Calculated properties

Crystal & System & Method & Remark & Result \\
\hline
single Co atom adsorbed on the Cu(100) surface at 1/4 ML N coverage & - & transition-state theory on PBEsol & not checked against measurements; the adatom is metastable, as it's lower once it enters or rearranges the surface; the added element's arrangement is assumed; the prefactor is assumed, and may be tenfold off & rate per path of hopping in the easiest direction (25 °C) 4.4e+06 s⁻¹; rate per path of hopping in the easiest direction (100 °C) 9.4e+07 s⁻¹; rate per path of hopping in the easiest direction (250 °C) 3.4e+09 s⁻¹; rate per path of hopping in the easiest direction (400 °C) 2.6e+10 s⁻¹ \\
amorphous Ga-Zn oxide (Ga:Zn = 1:1) & Ga atom (bonded to 4 O; 3.56 Å from the defect) at an O vacancy (charge +2; the missing O was bonded to 2 Ga and 1 Zn; nearest metals Zn at 2.5 Å, Ga at 2.9 Å, Ga at 2.9 Å, Zn at 2.9 Å and Ga at 3.1 Å) & DFT-r2SCAN & such values missed their lab check; a learned potential made the glass; includes a lasting rearrangement of the glass & quadrupole coupling C_Q of ⁷¹Ga 15.5 MHz; field-gradient asymmetry η 0.34 \\
second transition structure along the aqueous pathway for NH$_{3}$-facilitated Si–Ge scission by water in SiGe modeled as a SiH$_{2}$(OH)-GeH$_{3}$ cluster & 3 further explicit waters, etchant at 1 mol/L, associative path; at this point: Si-Ge breaks & ωB97M-V/SMD//B3LYP-D4 & - & Si-Ge Wiberg bond order (bond to the leaving group) 0.39; intrinsic atomic orbital charge on the central Si 1.23 e; intrinsic atomic orbital charge on the leaving Ge -0.24 e \\
reaction RuCp2* → Ru(cyclo[CCHCHCHCH])(Cp)* + H* on Ru(10-15) precovered with 11.8 H per nm² & supercell area of 1.69 nm² & optB88-vdW//rev-vdW-DF2 & the same calculation in rev-vdW-DF2 missed its lab check on clean surfaces' barriers & energy of the transition state relative to the gas-phase reactant -1.46 eV \\
4H-SiC (space group P6₃mc) in which Mn replaces 6.25% of the C atoms (3.0×10²¹ cm⁻³) & neutral periodic dopants at a hexagonal site (4 Si neighbours), undoped r2SCAN lattice, m site symmetry, no spin-orbit & TASK on r2SCAN geometries & not checked against measurements; another form is close in energy, and other methods may prefer it & calculated mean energy of the fourth-lowest majority-spin impurity band in the gap (above the valence band edge) 1.27 eV; calculated bottom of the fourth-lowest majority-spin impurity band in the gap (above the valence band edge) 1.11 eV; calculated top of the fourth-lowest majority-spin impurity band in the gap (above the valence band edge) 1.51 eV; filling of the fourth-lowest majority-spin impurity band in the gap 100 %; share on Mn of the fourth-lowest majority-spin impurity band in the gap 80 %; share on Mn's neighbors of the fourth-lowest majority-spin impurity band in the gap 6.0 % \\
amorphous multicomponent oxide with In, Ga and Zn cations in a mole ratio of 3:2:1 & H atom (of a hydroxyl; nearest O at 1.001 and 1.53 Å; its O has In at 2.14 Å (which has 5 O), In at 2.20 Å (6 O)) at interstitial H (charge -1; as a hydroxyl; nearest metals Ga at 2.3 Å, In at 2.3 Å, In at 2.6 Å, In at 2.9 Å and Ga at 2.9 Å) & HSE06 on r2SCAN geometries & such values missed their lab check, which had only other elements; a learned potential made the glass; it may ionize in a larger cell; metals trap two of the electrons, and in HSE06 such forms are almost never as stable as charge +1 & quadrupole coupling C_Q of ²H 0.184 MHz; field-gradient asymmetry η 0.19 \\
amorphous In-Ga-Zn oxide (In:Ga:Zn = 2:3:1) & O atom (bonded to 1 In, 1 Ga and 1 Zn at 1.84 to 2.19 Å), defect-free, quenched sample 8 & HSE06 on r2SCAN geometries & such values missed their lab check; a learned potential made the glass & quadrupole coupling C_Q of ¹⁷O 4.18 MHz \\
bare Pd(111) & Si atom (in C6H14NSi; bonded to N, and to 3 Pd of the surface) of reacted SiH3(NiPr2) (split into C6H14NSi (on Pd) and 3 × H (on Pd)), coverage 0.95 per nm² & r2SCAN ΔSCF on r2SCAN+rVV10 geometries & not checked against measurements; other products may be lower & core-level Si 2p3/2 binding-energy shift (relative to Si bonded to 3 H and N in gaseous SiH3(NiPr2), after adding the adsorbate-free surface's work function) -1.46 eV; initial-state part of the Si 2p3/2 shift (relative to Si bonded to 3 H and N in gaseous SiH3(NiPr2), after adding the adsorbate-free surface's work function) 1.93 eV; final-state (screening) part of the Si 2p3/2 shift (relative to Si bonded to 3 H and N in gaseous SiH3(NiPr2), after adding the adsorbate-free surface's work function) -3.39 eV \\